DFT results

1. MgHg2ZnTe4 (R3m): r²SCAN formation enthalpy -0.48 eV/atom
2. Sn2BiNbO6 (R3): r2SCAN+rVV10 formation enthalpy -1.81 eV/atom
3. SrCaRu2Ge2 (P4mm): PET-OMAD-S (machine-learned potential) formation enthalpy -0.52 eV/atom
4. Pt4NiAu (P4/mmm): r²SCAN (remark: doubtful) formation enthalpy -0.04 eV/atom
5. CsGaF4 (P4/mmm): GGA-PBEsol formation enthalpy -2.75 eV/atom
6. AgCuF6 (R-3): GGA-PBEsol formation enthalpy -1.18 eV/atom
7. ScAl2N3 (Imm2): LDA (remark: doubtful: it includes the strain energy of another functional's geometry) formation enthalpy -1.68 eV/atom
8. AlIn3AsSb3 (Cm): rSCAN (remark: doubtful: it includes the strain energy of another functional's geometry) formation enthalpy -0.29 eV/atom
9. HfGaAl (Imma): PET-OMat-S (machine-learned potential) formation enthalpy -0.41 eV/atom
10. Nb2Mn3Si (R-3m): r2SCAN+rVV10 formation enthalpy -0.35 eV/atom
11. GaAl3As2Sb2 (P-4m2): GGA-PBEsol formation enthalpy -0.24 eV/atom
12. Sr4AsSbBr2 (P2/m): HSE formation enthalpy -1.69 eV/atom
13. Cr2MoRu (R-3m): GGA-PBEsol formation enthalpy 0.17 eV/atom
14. Ra2ZrSnO6 (Fm-3m): GGA-PBEsol formation enthalpy -2.79 eV/atom
15. CsKLi2Se2 (P4mm): GGA-PBEsol formation enthalpy -1.20 eV/atom
16. ScHf2N2 (Immm): r²SCAN (remark: doubtful: two programs disagree under PBEsol) formation enthalpy -1.60 eV/atom